formula  symmetry  case  method  remark  result
β-Ga2O3 (C2/m) with Y on 8.33% of the Ga sites (3.2×10²¹ cm⁻³)  -  periodic array of neutral dopants, site beside 6 O, at the undoped r2SCAN lattice, no spin-orbit coupling  DFT-r2SCAN  not checked against measurements  conduction band velocity normalized to the undoped band's at the level one electron per dopant would reach (corrected for the dopant array's band folding) 0.99; spectral weight of the unfolded conduction band at the level corresponding to one electron per dopant 87 %; projection of the conduction band onto Y atoms at the Fermi energy for one electron per dopant atom 2.1 %; host CB weight on the substitution site before doping (at EF for one electron per dopant) 4.0 %
an SnS-type monolayer of SnSe  -  in a form that is relaxed from a start with the two planes slid opposite ways, and the metals close together between the chalcogens, on the polar form's lattice  DFT (LDA)  not checked against measurements; it has no polar well  relative energy (polar phase set to zero) 341.06 meV per 4-atom cell
amorphous indium-zinc oxide (5:1 In:Zn)  -  In atom (bonded to 5 O; 3.89 Å from the defect) at interstitial H (charge -1; as H on metal; nearest metals In at 1.8 Å, In at 1.9 Å, In at 3.0 Å, In at 3.5 Å and Zn at 3.6 Å)  HSE06 on r²SCAN geometries  such values missed their lab check, which had only other elements; a learned potential made the glass; usually not the lowest form at this charge  ¹¹⁵In NQCC (C_Q) 224 MHz
amorphous hydrogenated silicon-rich nitride (SiN:H) with 13 atomic percent hydrogen (simulation cell Si52N56H16)  -  one N2 molecule, lowest-energy interstitial site of one cell, centre 2.09 Å from the nearest pristine host atom, shortest contact with the host N···H 2.23 Å  r²SCAN on r²SCAN+rVV10 geometries  not checked against measurements; the glass is a bond-switching model; for the intact gas, which may also react with the glass  gas insertion energy E_ins (w.r.t. the free gas, negative for binding) 0.57 eV
Ru diffusion along the Σ5(310)[001] STGB in fcc Rh  -  -  RPBE  the same calculation in r2SCAN missed its lab check; may depend on the cell's width  Q = E_f + Em along [1-30] (E_f = 0 if no defect must form) 1.51 eV
gaseous OsMe2  -  name: dimethylosmium  binary-encounter-Bethe (BEB) theory on G0W0 levels//ωB97X-D3(BJ)  not checked against measurements  Maxwellian EII rate coefficient at kT_e = 2 eV 1.3e-15 m³/s; Maxwellian EII rate coefficient at kT_e = 3 eV 6.8e-15 m³/s; Maxwellian EII rate coefficient at kT_e = 5 eV 3.2e-14 m³/s; Maxwellian EII rate coefficient at kT_e = 10 eV 1.3e-13 m³/s
the reaction Ru(acac)2(CO)2* → Ru(acac)(CO)2* + acac* on Ru(10-15)  -  acac: acetylacetonate  optB88-vdW//rev-vdW-DF2  the same calculation in rev-vdW-DF2 missed its lab check; the barrier may be far too high, as the path may not begin at the reactant's lowest pose; DFT didn't follow the whole path  forward activation barrier from the adsorbed reactant 0.22 eV
amorphous indium-zinc oxide (1:3 In:Zn)  -  O atom (bonded to 2 In and 2 Zn; 3.12 Å from the defect) at interstitial H (charge +1; as a hydroxyl; nearest metals Zn at 2.2 Å, Zn at 2.5 Å, In at 2.7 Å, In at 2.8 Å and Zn at 2.8 Å)  HSE06 on r²SCAN geometries  such values missed their lab check; a learned potential made the glass  C_Q(¹⁷O) 1.66 MHz
a shorted capacitor of polar (Pca21) ZrO2 (001) between Ti-ended TiN(111) electrodes  -  8 cation planes thick, rock-salt TiN strained to fit the film, abrupt single-domain model, polarization counted from cubic fluorite, with 1 O added for each outermost cation at its top interface, polarized toward the top interface  TASK on r²SCAN+rVV10 geometries  not checked against measurements; a band edge is near the Fermi level in r2SCAN+rVV10, so carriers may spill into the film in the reference capacitor; electrons in the film probably pin an interface's barrier in the reference capacitor  change in conduction band offset at the top electrode relative to the stoichiometric interface 1.22 eV
an adlayer of atomic F on Al-terminated NiAl(100)  -  1.0 nm² cell  RPBE//rev-vdW-DF2  not checked against measurements; the surface itself rearranges  adlayer formation energy per adsorbate at 14.1/nm², with gas-phase F2 as the reference state -4.27 eV
IrSi  Pnma  dissolved V, rich limits set by the pure elements or spontaneous vacancies, ignoring other compounds  optB86b-vdW on r²SCAN geometries  the same calculation in r2SCAN missed its lab check; this route is in doubt  activation energy for Ir-vacancy-mediated diffusion at equilibrium under Ir-rich conditions, referenced to the most stable site 5.13 eV; equilibrium activation energy for diffusion by the Ir vacancy mechanism, relative to its most stable site (Si-rich limit) 3.12 eV
otherwise bare GaP(110)  -  reaction In(CH3)2* → InCH3* + CH3* (decomposition of an adsorbed fragment; the group's CH3 moves to a surface Ga atom that is three or more bonds from its site, and its In atom bonds to a surface Ga atom that is three or more bonds from its site) at two bonded surface atoms (Ga-CH3 and P-In(CH3)2), in-plane supercell area 1.25 nm²  transition-state theory on RPBE//r²SCAN+rVV10  r2SCAN+rVV10 missed its lab check on barriers  log10[k(400 °C)/s⁻¹] 7.8; log10[k(550 °C)/s⁻¹] 8.5; log10[k(700 °C)/s⁻¹] 9.1
six-coordinate site of α-AlF3(01-12)  -  reaction Al(dmae)2* + F* + Hdmae(g) → Al(dmae)3* + HF(g) (dmae = 2-dimethylaminoethoxide) at a top Al atom (originally bonded to 6 F), 1.92 nm² slab cell  RPBE//r²SCAN+rVV10  not checked against measurements; a state may be metastable; crowded by its periodic images  reaction energy of the ligand uptake step 1.18 eV
hydroxylated (-111) surface of monoclinic HfO2 with 2.3 terminal OH/nm² and 2.3 bridging OH/nm²  -  band of the antisymmetric N-C stretch of CH3 bonded to N (one mode per cell) at the reacting site after the step O-H* + SiMe2(NMe2)2 → O-SiMe2(NMe2)* + HNMe2, 1.3 nm² per periodic cell  DFT-PBEsol  not checked against measurements; the product may have lower forms; rough, from few k-points  infrared intensity per cell, sum of the two in-plane polarizations 17 km/mol
the reactant complex of the gas-phase protolysis NbBr5 + CH3CH(CH3)OH → Nb(CH3CH(CH3)O)Br4 + HBr  -  singlet  ωB97M-V//ωB97X-D3(BJ)  not checked against measurements  298 K enthalpy referenced to the isolated reactants -87.8 kJ mol⁻¹
w-AlN  -  scandium-beryllium pair (Sc_Al–Be_Al), charge 0, spin 1/2, about C1 symmetry, nucleus: Al with 4 N at 1.86 to 1.89 Å, 1.89 Å from the atom with the most spin  r²SCAN on HSE06 geometries  the isotropic part lacks core polarization  ²⁷Al isotropic hyperfine coupling constant -26.7 MHz; b(²⁷Al) = (A∥ − A_iso)/2 0.76 MHz
a-In-Sn-Zn-O (In:Sn:Zn = 3:1:2) containing an H_i defect  -  averaged over samples  HISS  a learned potential made the glass; not checked against measurements; some of its traps are shallow in r2SCAN, and may ionise in a larger cell  defect level +1/-1 below EC (positive = below the CBM), with each charge state at its minimum-energy site -0.44 eV
the reaction Al(N(CH3)2)3* → Al(N(CH3)2)2* + N(CH3)2* on Al-terminated θ-CuAl2(001) precovered with 1.1 iPr-amd per nm²  -  1.83 nm² cell, iPr-amd: N,N'-diisopropylacetamidinate  rev-vdW-DF2  this method missed its lab check on clean surfaces' barriers; the surface itself rearranges  forward activation barrier from the adsorbed reactant 1.08 eV
zincblende Al0.67Sc0.33N with 2.08% of the anion sites occupied by As  -  unstressed, disorder represented by a single Al32Sc16N47As quasirandom cell  r²SCAN+rVV10  not checked against measurements  ΔE vs. wurtzite (B4) 106.0 meV per formula unit
zinc-blende ZnSe  F-43m  Li on Zn's site next to N on Se's site, charge -1, C3v symmetry, local vibrational mode: the highest of 3, 2-fold degenerate  DFT-r2SCAN  the cell may be too small  harmonic wavenumber 526 cm-1; harmonic wavenumber for a supercell of 64 lattice sites with single-k-point sampling 529 cm-1; ν̃_harm (¹⁴N → ¹⁵N at the defect's N) 509 cm-1
free-standing α-Al2O3(0001) slab (corundum, R-3c) with 7 cation layers  -  indexing cell 4.8 × 4.8 × 13.0 Å, 2×2 surface supercell, bare faces, 2 Mg-for-Al and 1 O vacancy per 78 Å² cell, dopants in the surface cation layer  LDA on r²SCAN+rVV10 geometries  the same calculation in r2SCAN+rVV10 missed its lab check  Mg segregation energy relative to the central layer of the film, negative for favorable segregation -0.544 eV per Mg
Bi on Cu sites at the Σ9 (221)[1-10] STGB in fcc Cu  -  one Bi atom per 0.39 nm² of GB area, tension normal to the GB at 0 K, lateral lattice parameters fixed, 80-site bicrystal, minimum width 5.1 Å, GB spacing 12 Å, strain relative to the length of the clean bicrystal  DFT-r2SCAN  less sure, as a step didn't converge; a rearranged structure's, as it gave way in part first, so it may depend much on the loading steps  most-stretched Cu–Cu bond length at peak stress 4.60 angstrom; largest empty-sphere radius at the maximum stress, measured to nuclear centers 2.5 angstrom; largest shear offset between neighbouring atoms at the highest stress 2.2 angstrom
(-111) face of β-ZrF4  -  ligand transfer F* + GaCl3 → Cl* + GaFCl2, which hands Cl to a top Zr atom (originally bonded to 6 F), 1.80 nm² slab cell  rev-vdW-DF2//r²SCAN+rVV10  r2SCAN+rVV10 missed its lab check on barriers; a higher saddle may lie on the way; a lower path may exist; the barrier may be largely the molecule's release from another site  barrier height measured from the adsorbed state 0.65 eV; ΔETS (relative to the separated reactants) -0.14 eV; activation energy of the reverse reaction, measured from the adsorbed products 0.11 eV; overall activation energy with desorption included, taken as the largest climb from any state to a later one 1.42 eV
clean Pt(111) surface  -  Cl atom (bonded to 3 Pt of the surface) of reacted HCl (split into Cl (on Pt) and H (on Pt)), adsorbate coverage of 0.94 per nm²  r²SCAN ΔSCF on r²SCAN+rVV10 geometries  not checked against measurements; other products may be lower  Cl 2p3/2 BE shift (after adding the work function of the surface without adsorbates, reference: Cl attached to H in HCl vapor) -3.15 eV; Cl 2p3/2 BE shift, initial-state part (adsorbate-free surface WF added, reference: Cl bonded to H in gas-phase HCl) 1.73 eV; Cl 2p3/2 BE shift due to final-state effects, referenced to Cl bound to H in HCl vapor (WF of the adsorbate-free surface added to the BE) -4.88 eV